palladium(II) selenate [C2/c], +2.4% axial strain in the [100] direction | PBEsol (remark: without LO-TO splitting) | highest Γ-point phonon frequency 801 1/cm